DFT results

Mg1 Pb3 S4 (No. 166), (11$\bar{2}$0) surface plane, 8.1 Å thick film | r2SCAN meta-GGA | electron affinity χ: 2.96 eV
La1 N2 O1 Ta1 (No. 57), (010) surface plane, 11.2 Å thick film | vdW-DF | electron affinity χ: 3.38 eV
ordered In$_{0.5}$Ga$_{0.5}$Te, Pb substituting for In in a sheet, substituted fraction x = 1/9 | r²SCAN+rVV10 (remark: doubtful) | electron affinity χ: 4.40 eV
Cs2 S3 Te1 Y2 (No. 156), (11$\bar{2}$0) surface plane, 10.3 Å thick film | HISS+SOC | electron affinity χ: 1.51 eV